DFT results

formula	system	method	remark	result
an NbOI2-type monolayer of NbOClI (Cl and I on alternate bridges, with the metals paired across Cl)	relaxed from a polar start	DFT-LDA	not checked against measurements; it has no polar well	valence band maximum relative to the vacuum above -5.925 eV; conduction band minimum relative to the vacuum above -5.281 eV
bilayer of GaSe-type GaInTe2 (Te-Ga-In-Te from the bottom) in AbbA BaaB stacking	anion positions in capital letters, lowest atomic plane first	optB86b-vdW	not checked against measurements	valence band maximum relative to the vacuum above -5.253 eV; conduction band minimum relative to the vacuum above -4.444 eV
bilayer of H-WSeTe (Te-W-Se from the bottom) on H-WSeTe (Se-W-Te from the bottom) in AbA CbC stacking	anion positions in capital letters, lowest atomic plane first	r2SCAN+rVV10	not checked against measurements	valence band maximum relative to the vacuum above (at K) -5.525 eV; share of the valence band maximum on layer 1 from the bottom 50 %; share of the valence band maximum on layer 2 from the bottom 50 %; conduction band minimum relative to the vacuum above (at 0.58 of the way from Γ to K) -4.054 eV; share of the conduction band minimum on layer 1 from the bottom 50 %; share of the conduction band minimum on layer 2 from the bottom 50 %
two-layer SnSSe on SnSe2 heterostructure in the AbC AcB stacking, with S-Sn-Se sequence from the bottom in the top layer	stacking sequence read from the bottom up, capital letters denote anions, lattice-matched by strain	optB86b-vdW	not checked against measurements	valence band maximum relative to the vacuum above -5.767 eV; conduction band minimum relative to the vacuum above -5.336 eV